DFT results

Crystal	Space group	System	Functional	Remark	Result
AgTlO2	R-3m	(10-10) surface, 9.9 Å film	r2SCAN	-	theoretical bandgap energy 0.00 eV
Ir3Ga2Al	P4/mmm, #123	-	PET-MAD-S 1.6 (machine-learned potential)	-	bulk elastic modulus 205 GPa
In3AlP4	R-3m, #166	(11-20) slab, 5.7 Å slab	r2SCAN+D4	-	average DOS within approximately ±0.2 eV of the Fermi level 0.487 states/eV per atom
LaYRuPd	F-43m, #216	(110) slab, 9.9 Å slab	r2SCAN	-	average DOS within approximately ±0.2 eV of the Fermi level 0.575 states/eV per atom
V4Mo5	C2/m	-	MACE-MPA-0 (machine-learned potential)	-	bulk elastic modulus 276 GPa
SrReF6	Fm-3m, #225	-	SevenNet-0+D3(BJ) (machine-learned potential)	-	G_VRH 18.65 GPa; modulus of elasticity (Hill average) 50.88 GPa; elastic stiffness c11 144.9 GPa; elastic stiffness c12 20.89 GPa; elastic stiffness c44 5.76 GPa; Poisson's ratio (Hill) 0.364
Mn3Fe5Co	Imm2, #44	-	PBEsol	-	theoretical density 8.635 g cm⁻³; average nearest-neighbor distance ⟨dNN⟩ 2.402 Å; lattice parameter a 2.769 Å; lattice parameter b 8.332 Å; c-axis length 8.385 Å; Fe–neighbour distance averaged over the 8 closest atoms 2.408 Å
MoPt3Pd3	P63/m, #176	-	vdW-DF3-opt2	-	formation energy from the elements -0.20 eV/atom
scheelite TmVO4	-	-	PET-OMat-S (machine-learned potential)	-	bulk elastic modulus 149 GPa
PdPS	P213, #198	neutral antisite Pd on the S sublattice (Pd_S), calculated in a cell of 24 atoms	SOGGA11	-	average DOS within approximately ±0.4 eV of the Fermi level 0.463 states/eV per atom
Hf5Ti3Zn2	Amm2, #38	-	r2SCAN	-	average DOS within approximately ±0.4 eV of the Fermi level 1.034 states/eV per atom; E_mix (ref. Ti4Zn and Hf4Zn, both I4/mmm) 23.60 meV atom⁻¹
M-YTaO4	C2/c, #15	(110) slab, 14.2 Å slab	PET-OMat-S (machine-learned potential)	-	γ_surf 1.01 J m-2
Sc2C	P-3m1, #164	B at the C position (B_C), 1/9 substitution	r2SCAN	-	energy of substitution 1.54 eV
SrAu2AgAl2	P-3m1, #164	(10-10) slab, 11.5 Å slab	HSE06	-	average DOS within approximately ±0.2 eV of the Fermi level 0.328 states/eV per atom
MgBiO3	R-3	(11-20) surface, 5.6 Å film	HSE06	-	average nearest-neighbor distance ⟨dNN⟩ 1.973 Å; slab thickness between the outermost nuclei 4.424 Å; closest atom–atom distance 1.889 Å
ZrNbSb	Pnma, #62	(100) slab, 11.0 Å slab	HSEsol	-	theoretical bandgap energy 0.00 eV
Pt3Ag5	Cmmm, #65	-	r2SCAN	-	Debye temperature ΘD from the average sound velocity 218.3 K
In6GaNAs6	Cm, #8	neutral antisite In on the As sublattice (In_As) (site 3 of 6), 42-atom supercell, elemental reference states	LDA	doubtful: it includes the strain energy of another functional's geometry	formation energy E_f 1.93 eV
TaCu5	P4/mmm	-	EAM (force field)	-	elastic stiffness c44 81.14 GPa; Poisson's ratio (Hill) 0.356; speed of sound (longitudinal, polycrystalline) 4.044 km s⁻¹; transverse wave speed cT in a polycrystalline solid 1.911 km s⁻¹; Debye temperature ΘD from the average sound velocity 274.4 K
Li2YScSe4	P2/m, #10	neutral antisite Li on the Y sublattice (Li_Y), 32-atom supercell, elemental reference states	BLYP	doubtful: it includes the strain energy of another functional's geometry	formation energy E_f 4.22 eV
AuCd2GaO4	Aem2, #39	-	PBEsol	-	cell volume per atom 14.9 Å³ per atom
Cs2Tl3Cl5	C2/m, #12	(010) slab, 9.1 Å slab	HSE06	-	γ_surf 0.10 J m-2
In3Ga3P5As	Pm, #6	Sn at the Ga position (Sn_Ga) (site 1 of 3), 1/6 substitution	HSE06	-	theoretical energy gap between occupied and unoccupied states 0.000 eV
Ca6Sn2O	P-3m1, #164	neutral interstitial He atom (He_i), 27-atom supercell, elemental reference states	HSE06	doubtful: it includes the strain energy of another functional's geometry	formation energy E_f 1.77 eV
Rb2PdCl3I	Amm2, #38	(110) slab, 8.2 Å slab	r2SCAN	-	theoretical bandgap energy 1.49 eV
Fr2PdBr6	Fm-3m, #225	neutral vacancy on the Br sublattice (V_Br), 36-atom supercell, elemental reference states	r2SCAN	-	formation energy E_f 0.94 eV
SnSi13	Imm2, #44	B at the Si position (B_Si) (site 1 of 7), 1/26 substitution	HSE06	doubtful: it includes the strain energy of another functional's geometry	energy of substitution 1.17 eV
Y5Ir2	P-1	Pd substituting for Ir, 1 in 8	BEEF-vdW	doubtful: it includes the strain energy of another functional's geometry	energy of substitution 0.47 eV
scheelite-type LiBiF4	-	(001) slab, 5.6 Å slab	HSE06	-	γ_surf 0.51 J m-2
La2Cu3Al	P63/mmc, #194	(10-10) slab, 4.8 Å slab	r2SCAN+SOC	-	work function 2.40 eV
MnBi2GeS6	R3, #146	neutral vacancy on the Bi sublattice (V_Bi) (site 1 of 2), calculated in a cell of 30 atoms	AM05	not the ground state; doubtful: the cells may differ in a second way, such as a distortion that only some of them made, so their differences needn't come from the stated change	M_tot per cell 10 Bohr magnetons; largest local magnetic moment (spin contribution) 3.950 Bohr magnetons
MoSSe	R3m, #160	freestanding sheet, 1-layer slab	HSE06+BSE	-	ground-state direct-exciton binding energy 0.520 eV; E_opt (first bright exciton) 1.657 eV